With r2SCAN+rVV10 with HSE06 band edges, we obtain for substitutional Li on the Cd site in tetragonal Ag$_2$CdSiTe$_4$ [I-42m] a transition level above valence band (0/-1) of 0.04 eV and a transition level below conduction band (0/-1) of 1.07 eV.

Calculations on a Ge antisite on the Zn site in monoclinic ordered ZnGe$_{0.5}$Si$_{0.5}$N$_2$ [P2$_1$] (crystallographic site 2a located at 0.41, 0.5, 0.88) with hybrid DFT (HSE06) (remark: further charges may be stable) yield a transition level above valence band (+2/0) of 3.33 eV and a transition level below conduction band (+2/0) of 0.83 eV.

Calculations on substitutional Mg on the In site in rhombohedral InGaO$_3$ [R-3] with r2SCAN with HSE06 band edges yield a transition level above valence band (0/-1) of 1.13 eV and a transition level below conduction band (0/-1) of 2.29 eV.

Calculations on substitutional C on the N site in L-Mg$_2$NF with DD-RSH-CAM yield a transition level above valence band (+1/0) of 1.68 eV, a transition level below conduction band (+1/0) of 3.20 eV, a transition level above valence band (0/-1) of 2.57 eV and a transition level below conduction band (0/-1) of 2.32 eV.

With r2SCAN with HSE06 band edges, we obtain for an Al antisite on the N site in rhombohedral Al$_3$O$_3$N [R-3m] a transition level above valence band (0/-1) of 4.75 eV and a transition level below conduction band (0/-1) of 1.10 eV.

Calculations on a vacancy on the S sublattice in orthorhombic BaCu$_6$Ge$_2$S$_8$ [Pbcm] (Wyck. 4d, x/a = 0.42, y/b = 0.77, z/c = 0.25) with hybrid DFT (HSE06) (remark: further charges may be stable) yield a transition level above valence band (0/-2) of 1.86 eV and a transition level below conduction band (0/-2) of 0.23 eV.

With hybrid DFT (HSE06), we obtain for a vacancy on the Cu sublattice in wurtzite-stannite copper cadmium germanium sulfide [Pmn2$_1$] a transition level above valence band (0/-1) of 0.09 eV and a transition level below conduction band (0/-1) of 1.59 eV.

Calculations on substitutional Si on the Al site in rhombohedral ordered Ga$_{1.5}$Al$_{0.5}$O$_3$ [R-3] with hybrid DFT (HSE06) (remark: further charges may be stable) yield a transition level above valence band (+1/0) of 5.27 eV and a transition level below conduction band (+1/0) of 0.02 eV.